Simulation summary

formula & system & theory & remark & result \\
\hline
HCOO adsorbed on Mo(321) precovered with 2.4 (Cp) per nm² & 1.67 nm² cell & r2SCAN+rVV10//rev-vdW-DF2 & the same calculation in rev-vdW-DF2 missed its lab check on clean surfaces; the layer has a lower arrangement that the search missed; the clean surface's cell may differ in width & change in adsorption energy from the clean surface (positive if weaker) 0.07 eV \\
a Ga vacancy near the interface of SiO2 on the polar faces of Al0.25Ga0.75N & 0.8 Å into the Al0.25Ga0.75N from interface 1, the metal face, (0001), of Al0.25Ga0.75N against SiO2, at a site bonded to 3 N + 1 O & DFT-HSE06 & one site in one model; includes a wider rearrangement of the stack; this method missed its lab check & effective correlation energy U (charge +1) 0.28 eV \\